compound & symmetry & system & theory & remark & result \\
\hline
β-Si3N4 & P63/m & interstitial Fe, charge +2, spin 2, about Ci symmetry, nucleus: N with 3 Si at 1.76 to 1.78 Å and 1 Fe at 2.38 Å, 2.38 Å from the atom with the most spin, mean of 6 alike & PBEsol on HSE06 geometries & - & isotropic part of the nitrogen-14 hyperfine tensor 2.72 MHz; dipolar hyperfine coupling T of ¹⁴N (A∥ = A$_{iso}$ + 2T) 0.95 MHz; quadrupolar coupling constant C$_Q$ for nitrogen-14 -0.96 MHz; Voronoi spin population of the atom 0.053 electrons \\
wurtzite aluminium nitride & P6$_3$mc & phosphorus substitutional on aluminum, charge -1, spin 1/2, about Cs symmetry, nucleus: N with 3 Al at 1.82 to 1.83 Å, 2.52 Å from the atom with the most spin & r²SCAN on HSE06 geometries & this charge is never the stable one; in a test radical the isotropic part was over 25% off the all-electron value & isotropic part of the nitrogen-14 hyperfine tensor 54.6 MHz; dipolar hyperfine coupling T of ¹⁴N (A∥ = A$_{iso}$ + 2T) 8.23 MHz \\
disilicon dinitride oxide & Cmc2$_1$ & boron substitutional on silicon, charge +1, spin 1, about C1 symmetry, nucleus: N with 1 B at 1.65 Å and 2 Si at 1.80 to 1.82 Å, 2.66 Å from the atom with the most spin & r²SCAN on HSE06 geometries & in a test radical the isotropic part was over 25% off the all-electron value & isotropic part of the nitrogen-14 hyperfine tensor 22.0 MHz; dipolar hyperfine coupling T of ¹⁴N (A∥ = A$_{iso}$ + 2T) 16.5 MHz \\
α-gallium mononitride & - & magnesium substitutional on gallium, charge 0, spin 1/2, about C1 symmetry, nucleus: N with 4 Ga at 1.94 to 1.96 Å, 3.13 Å from the atom with the most spin, mean of 2 alike & r²SCAN on HSE06 geometries & may not be the lowest state of this charge; the cell is far too small for this state; in a test radical the isotropic part was over 25% off the all-electron value & isotropic part of the nitrogen-14 hyperfine tensor 1.23 MHz; dipolar hyperfine coupling T of ¹⁴N (A∥ = A$_{iso}$ + 2T) 1.26 MHz \\